Formula	Space group	Case	Functional	Remark	Total magnetic moment per atom [μB per atom]
MnS6F2	No. 12	-	r2SCAN+D3(BJ)	not the ground state	0.56
DyAu2In	Fm-3m	-	HISS	-	1.27
FeIr2	No. 164	(11-20) facet, 5.3 Å thick layer	HSE06	-	1.48
Ni8N	Fm-3m	(111) surface, 4.1 Å film	r2SCAN+rVV10	doubtful	0.43